DFT results

Formula  Symmetry  Theory  Largest local moment [μ_B]  Volume magnetization μ_0M [T]  Modulus of the electron spin polarization P(E_F) [%]  min(E_non-FM) − E_FM [meV per magnetic atom]
URuSb2  P4/nmm  r2SCAN meta-GGA  2.30  0.00  0.0  -51